DFT results

Calculations on monoclinic ScInTa2O8 [P2] with HSE06 yield a theoretical minimum direct energy gap of 5.408 eV.
With AM05, we obtain for rhombohedral Ni2FeTaO6 [R3] (remark: doubtful) an electron effective mass m* of 3.27 m0.